Formula & System & Method & Remark & Result \\
\hline
clean 2×1-reconstructed Si$_{0.5}$Ge$_{0.5}$(001) surface & band of the torsion of BH2 bonded to Si (one mode per cell) at the reacting site after the step BH3(g) → BH2* + H* (at the two atoms of one dimer (bare Si and bare Si)), simulation cell of 2.5 nm² & r²SCAN+rVV10 & not checked against measurements; the product may have lower forms & infrared intensity (per cell, field normal to the surface) 0.0 km/mol \\
a single Zn adatom at a B step (with a triangular microfacet) of Ag(111) & - & RPBE & the same calculation in r2SCAN+rVV10 missed its lab check on barriers & hopping barrier on the upper terrace 0.049 eV; hopping barrier along the step's foot 0.166 eV; barrier for descending the step by a hop, from its upper edge 0.069 eV; Ehrlich-Schwoebel barrier by a hop (descent saddle less terrace saddle) 0.007 eV; barrier for descending the step by exchange, from its upper edge 0.107 eV; Ehrlich-Schwoebel barrier by exchange (descent saddle less terrace saddle) 0.046 eV \\
RuO$_4$ adsorbed on CO-precovered Ru(0001) with 5.9 CO per nm² & A = 1.02 nm² & r²SCAN+rVV10//rev-vdW-DF2 & the same calculation in rev-vdW-DF2 missed its lab check on clean surfaces; an adsorbed state may be short-lived; it may split as it lands & adsorption energy (negative if bound) -4.78 eV \\
the reaction HCOOH* → HCOO* + H* on Ir(211) precovered with 1.6 acac per nm² & 1.82 nm² cell, acac: acetylacetonate & harmonic transition-state theory on RPBE//rev-vdW-DF2 & the layer rearranges into a lower form than its reference; the layer has a lower arrangement that the search missed; counts from the reactant's rearranged layer; the top may be too high, as its layer is in a higher form than the reactant's; the search may have missed a lower arrangement of the layer & log10 of the forward rate constant in s⁻¹ (200 °C) 12.2; log10 of the forward rate constant in s⁻¹ (300 °C) 12.3; log10 of the forward rate constant in s⁻¹ (400 °C) 12.4; log10 of the backward rate constant in s⁻¹ (300 °C, per site at unit coverages) 1.5 \\